Simulation summary

Ru(C2H5)Cl(CO)3/Ru(0001) adsorption system
functional: rev-vdW-DF2
remark: a ligand is bound by another atom than usual
Ru-O bond length within the adsorbate: 2.31 Å
Ru-Cl bond length within the adsorbate: 2.53 Å

RuAl [Pm-3m], Sn atom occupying a Ru lattice site
functional: RPBE + defect scattering theory
remark: not checked against measurements
residual resistivity in the dilute limit: 7.35 μΩ cm per at.%

gas-phase ligand-exchange reaction ZrF4 + Al(CH3)2Cl → ZrClF3 + Al(CH3)2F
functional: collision-limit rate theory on ωB97M-V//ωB97X-D3(BJ)
remark: not checked against measurements; no saddle was found, and the real rate may be far lower; the pair may be trapped as a complex
log10 of an upper bound on the reaction probability per collision (100 °C, high-pressure limit): -0.1
log10 of an upper bound on the reaction probability per collision (200 °C, high-pressure limit): -0.1
log10 of an upper bound on the reaction probability per collision (300 °C, high-pressure limit): -0.1
log10 of an upper bound on the reaction probability per collision (400 °C, high-pressure limit): -0.1

amorphous oxide of In and Ga in the atomic ratio 1:1, O atom (bonded to 4 In; 2.80 Å from the defect) at an O vacancy holding two H (charge +2; as one H on metal and a hydroxyl; the missing O was bonded to 1 In and 2 Ga; nearest metals Ga at 1.8 Å, Ga at 1.9 Å, In at 2.4 Å, Ga at 3.4 Å and In at 3.8 Å)
functional: r2SCAN
remark: such values missed their lab check; a learned potential made the glass
quadrupole coupling C_Q of ¹⁷O: 2.06 MHz
field-gradient asymmetry η: 0.72

diamond-cubic Ge [Fd-3m], Te on Ge's site, charge +2, no free-carrier scattering, 1e20 defects/cm³, 300 K, relaxation-time approximation
functional: r2SCAN + T-matrix and Boltzmann transport
remark: this method missed its lab check on dopants that give free carriers
phonon frequency (below which 50% of the heat is carried): 1.1 THz
phonon mean free path (below which 50% of the heat is carried): 640 nm

Ge (Fd-3m) with Si on 0.781% of the Ge sites (3.4×10²⁰ cm⁻³), periodic array of neutral dopants, at the undoped r2SCAN lattice, no spin-orbit coupling, conduction band edge taken at L
functional: TASK on r2SCAN geometries
remark: not checked against measurements
energy of the conduction valley at Γ relative to the band edge (undoped host): -0.077 eV
change on doping in the energy of the conduction valley at Γ relative to the band edge: 0.013 eV
energy of the conduction valley at 0.81 of the way from Γ to X relative to the band edge (undoped host): 0.439 eV
change on doping in the energy of the conduction valley at 0.81 of the way from Γ to X relative to the band edge: -0.008 eV

amorphous-phase InGaZnO4, In atom (bonded to 6 O; 3.37 Å from the defect) at interstitial H (charge -1; as H on metal; nearest metals Ga at 1.6 Å, In at 2.1 Å, In at 2.7 Å, Zn at 3.3 Å and In at 3.4 Å)
functional: r2SCAN
remark: not checked against measurements; a learned potential made the glass; usually not the lowest form at this charge; without the cell's charged background, about 0.2 eV higher per unit of positive charge; with the core hole its sign may differ
initial-state In 1s binding-energy shift (relative to its element's mean in the defect-free film): -0.35 eV
initial-state In 1s binding-energy shift (relative to the same atom without the defect): 0.04 eV

amorphous SiO2 with 4.1 OH/nm², MoOCl4 adsorbed on a full inhibitor layer of bis(dimethylamino)dimethylsilane (bound by SiMe2(NMe2)2 + H* → SiC4H12N* + C2H7N; 2.1 per nm²), less one molecule per cell,, 10 Pa gas pressure, 1.45 nm² cell
functional: transition-state theory on rev-vdW-DF2//r2SCAN+rVV10
remark: not checked against measurements; one patch of a glass that a learned potential made; the adsorbed precursor is ionized, so this holds only at about one per cell; the reference layer relaxed to a lower form; the slab has a lower form; with estimated vibrations
log10 of the equilibrium fractional coverage by the intact molecule, ignoring reactions (400 °C): -8.8

oxygen vacancy in amorphous indium–gallium oxide (In:Ga atomic ratio 2:1), S2 (180-atom structural model)
functional: r2SCAN + transition-state theory
remark: a learned potential made the glass; not checked against measurements; the highest saddle's energy is only estimated
activation energy of the defect's diffusivity (charge +2, 100 to 400 °C): 1.16 eV
log10 of the diffusivity's Arrhenius prefactor in cm²/s (charge +2, 100 to 400 °C): -1.5

beta-Ga2O3 [C2/m], C on O's site next to a vacancy of O, charge +2, at a 3-fold site of O and a 4-fold site of O, C1 symmetry, local vibrational mode: the only one
functional: HSE06 at r2SCAN's lattice
remark: its lab check passed, but had no case like this; the structure may be metastable in r2SCAN; may lie within the host's longitudinal optical band
harmonic wavenumber: 825 cm-1

free pair of neutral fluorine and tellurium atoms, lowest-energy state found, with respect to the isolated atoms
functional: scalar-relativistic MP2
remark: not checked against measurements
interaction energy (1.1 Å apart): 43.12 eV
interaction energy (1.2 Å apart): 23.66 eV
interaction energy (1.3 Å apart): 11.85 eV
interaction energy (1.4 Å apart): 4.792 eV
interaction energy (1.5 Å apart): 0.642 eV
interaction energy (1.6 Å apart): -1.718 eV

the gas-phase reaction AlH2(SiMe3) → AlH2 + SiMe3
functional: a collision-limit estimate on PBE0-D3(BJ)
remark: not checked against measurements
log10 of an upper bound on the high-pressure rate constant in s⁻¹ (200 °C): -12.6
log10 of an upper bound on the high-pressure rate constant in s⁻¹ (300 °C): -7.4
log10 of an upper bound on the high-pressure rate constant in s⁻¹ (400 °C): -3.7

Si–Si bond cleavage in the silicon cluster model Si(SiH3)F2-SiH3 by HF2⁻ in the presence of NH4⁺ in aqueous solution, with 3 extra water molecules treated explicitly, 1 mol L⁻¹ preassembled etchant, via an associative pathway
functional: LC-ωPBE-D3(BJ)/SMD//B3LYP-D4
remark: this method missed its lab check
Gibbs energy of the reactant complex relative to the separated reactants (25 °C): 21.1 kJ/mol
Gibbs energy of the first transition state relative to the separated reactants (Si-F forms, 25 °C): 24.4 kJ/mol
Gibbs energy of the first intermediate relative to the separated reactants (adduct, 25 °C): 2.3 kJ/mol
Gibbs energy of the second intermediate relative to the separated reactants (with the bond broken and a new group on the center, 25 °C): 76.4 kJ/mol
Gibbs energy of the third intermediate relative to the separated reactants (with the bond broken and a new group on the center, 25 °C): 55.0 kJ/mol
Gibbs energy of the product complex relative to the separated reactants (25 °C): -117.3 kJ/mol

free pair of neutral manganese and palladium atoms, lowest electronic state found, classical scattering, repulsive part of the potential, vs. center-of-mass energy
functional: scalar-relativistic r2SCAN
remark: not checked against measurements
momentum-transfer cross section (at 100 eV): 3.85 Å²
momentum-transfer cross section (at 300 eV): 2.44 Å²
momentum-transfer cross section (at 1000 eV): 1.37 Å²
momentum-transfer cross section (at 3000 eV): 0.735 Å²

CH2CHCCHCHCHC/Rh(111) adsorption system
functional: RPBE//rev-vdW-DF2
remark: the same calculation in rev-vdW-DF2 missed its lab check
formation energy (against CH4(g) and H2(g)): 8.51 eV

GaN (wurtzite), Sr content 8.33% and Ti content 8.33% of cation sites, fully relaxed, single Ga40Sr4Ti4N48 SQS, single domain
functional: HSE06
remark: not checked against measurements
elastic constant C11: 296 GPa
elastic constant C12: 128 GPa
elastic constant C13: 104 GPa
elastic constant C33: 309 GPa
elastic constant C44: 81 GPa